When an adatom of H on free-standing monolayer 1T-PtSe2 is calculated with DFT-HSE06 (remark: not checked against measurements), the binding energy of the free neutral atom to the sheet (positive if bound) is 1.34 eV.

We ran DFT-HSE06 on the O adatom on freestanding monolayer 2H-WS2 under 2% biaxial tensile strain (remark: not checked against measurements) and found that its binding energy of the free neutral atom to the sheet (positive if bound) is 2.95 eV.

When interstitial H inside the layer in free-standing monolayer InSe is calculated with r²SCAN+rVV10 (remark: not checked against measurements), the binding energy of the free neutral atom to the sheet (positive if bound) is 0.83 eV.

We ran rev-vdW-DF2 on a single Y atom adsorbed on a suspended 2H-MoS2 monolayer (remark: the same atoms are lower as another defect; not checked against measurements) and found that its binding energy of the free neutral atom to the sheet (positive if bound) is 2.57 eV.

We ran DFT-HSE06 on isolated phosphorus adatom on an unsupported phosphorene monolayer (remark: not checked against measurements) and found that its binding energy of the free neutral atom to the sheet (positive if bound) is 1.62 eV.

We ran r²SCAN+rVV10 on a single W atom adsorbed on a suspended 2H-WSe2 monolayer (remark: the same atoms are lower as another defect; not checked against measurements) and found that its binding energy of the free neutral atom to the sheet (positive if bound) is 1.91 eV.

We ran DFT-HSE06 on Na adatom on free-standing monolayer h-BN (remark: lacks dispersion, which matters here; not checked against measurements) and found that its binding energy of the free neutral atom to the sheet (positive if bound) is 0.01 eV.

When the Au adatom on free-standing monolayer GeS (puckered) is calculated with r²SCAN+rVV10 (remark: not checked against measurements), the binding energy of the free neutral atom to the sheet (positive if bound) is 1.94 eV.

When a single Mo atom adsorbed on a suspended 2H-MoTe2 monolayer is calculated with rev-vdW-DF2 (remark: the same atoms are lower as another defect; not checked against measurements), the binding energy of the free neutral atom to the sheet (positive if bound) is 1.20 eV.

When a single Ti atom adsorbed on a suspended 2H-MoSe2 monolayer is calculated with rev-vdW-DF2 (remark: not checked against measurements), the binding energy of the free neutral atom to the sheet (positive if bound) is 3.47 eV.

When an adatom of K on free-standing monolayer 1T-HfS2 is calculated with rev-vdW-DF2 (remark: depends on the cell's size; not checked against measurements), the binding energy of the free neutral atom to the sheet (positive if bound) is 2.74 eV.

When hydrogen ad-atom on a free-standing GaTe sheet one layer thick is calculated with rev-vdW-DF2 (remark: the same atoms are lower as another defect; not checked against measurements), the binding energy of the free neutral atom to the sheet (positive if bound) is 0.76 eV.

When 1T-SnSe2 (monolayer, free-standing), defect: Bi adatom is calculated with rev-vdW-DF2 (remark: depends on the cell's size; not checked against measurements), the binding energy of the free neutral atom to the sheet (positive if bound) is 2.50 eV.

When an interstitial of Se within the atomic layer of unsupported monolayer 2H-MoSSe (Janus) is calculated with r²SCAN+rVV10 (remark: the same atoms are lower as another defect; not checked against measurements), the binding energy of the free neutral atom to the sheet (positive if bound) is -3.52 eV.

We ran rev-vdW-DF2 on interstitial Se inside the layer in free-standing monolayer GaSe (remark: not checked against measurements) and found that its binding energy of the free neutral atom to the sheet (positive if bound) is 2.15 eV.

When interstitial O inside the layer in free-standing monolayer BiOCl is calculated with DFT-HSE06 (remark: the same atoms are lower as another defect; not checked against measurements), the binding energy of the free neutral atom to the sheet (positive if bound) is 0.45 eV.

We ran DFT-HSE06 on an adatom of O on free-standing monolayer 1T-HfSe2 (remark: the same atoms are lower as another defect; not checked against measurements) and found that its binding energy of the free neutral atom to the sheet (positive if bound) is 3.35 eV.

We ran r²SCAN+rVV10 on an adatom of K on free-standing monolayer GaS (remark: a carrier spreads over the cell; not checked against measurements) and found that its binding energy of the free neutral atom to the sheet (positive if bound) is 1.36 eV.

When an adatom of W on the S face on free-standing monolayer WSSe (Janus 2H) is calculated with rev-vdW-DF2 (remark: the same atoms are lower as another defect; not checked against measurements), the binding energy of the free neutral atom to the sheet (positive if bound) is 2.93 eV.